Calculated properties

r2SCAN+rVV10 run on CaSbAs (Cmcm) finished: interband ε2 (0.5 eV) = 44, interband ε2 (0.75 eV) = 39, interband ε2 (1 eV) = 32, interband ε2 (1.25 eV) = 20, interband ε2 (1.5 eV) = 14, interband ε2 (2 eV) = 8.0
DFT-r2SCAN run on CeCoAl (C2/m) finished: states at the Fermi level per eV per atom of its element (Ce 5d) = 0.49, states at the Fermi level per eV per atom of its element (Ce 4f) = 1.00, states at the Fermi level per eV per atom of its element (Co 3d) = 0.38, states at the Fermi level per eV per atom of its element (Al 3p) = 0.14
DFT-r2SCAN run on SrCaHfSnO₆ (F-43m) finished: electrons per atom (filled shells, Hf 5d) = 1.9, band centre from the valence band top (filled shells, Hf 5d) = -3.10 eV, electrons per atom (filled shells, Sn 5s) = 0.6, band centre from the valence band top (filled shells, Sn 5s) = -6.37 eV, electrons per atom (filled shells, Sn 5p) = 0.9, band centre from the valence band top (filled shells, Sn 5p) = -3.91 eV
DFT-r2SCAN run on AlPaVO6 (P312) finished: hole mass (in the ab plane) = 4.9 m_e, hole mass (along c) = 23 m_e
DFT-r2SCAN run on Y₄Pd₂InGe₄ (C2/m) finished: permittivity at 633 nm (ε1) = 5.6, permittivity at 633 nm (ε2) = 23
r2SCAN+rVV10 run on InIr₂Te₃ (P-3m1) finished: states at the Fermi level = 0.58 per eV per atom
r2SCAN+rVV10 run on BaIn₂P₂ (P6₃/mmc) finished: shear modulus = 35.0 GPa, Young's modulus = 86.7 GPa, Poisson ratio = 0.24, density = 5.14 g/cm³, hydrostatic bulk modulus = 55.5 GPa, universal anisotropy index = 0.00
DFT-r2SCAN run on Ti₆Pt₅Ga (C2/m) finished: states at the Fermi level per eV per atom of its element (Ti 3d) = 0.81, states at the Fermi level per eV per atom of its element (Pt 5d) = 0.22, states at the Fermi level per eV per atom of its element (Ga 4s) = 0.027, states at the Fermi level per eV per atom of its element (Ga 4p) = 0.17
DFT-r2SCAN run on Ba6Nb2O11 (P1) finished: mean electron mass = 2.30 m_e
r2SCAN+rVV10 run on C₁₄H₁₆MnN₂O₆ (P2₁/c) finished: mean Bader basin volume (N) = 13.1 Å³, mean Bader basin volume (H) = 5.2 Å³, mean Bader basin volume (Mn) = 10.0 Å³, mean Bader basin volume (C) = 8.8 Å³, mean Bader basin volume (O) = 16.3 Å³
DFT-r2SCAN run on Sr3GeO5 (P-43m) finished: mean Bader basin volume (Sr) = 18.2 Å³, mean Bader basin volume (Ge) = 8.3 Å³, mean Bader basin volume (O) = 17.2 Å³
DFT-r2SCAN run on Y₂PtZn (Fm-3m) finished: interband ε2 (3 eV) = 7.3, interband ε2 (5 eV) = 8.8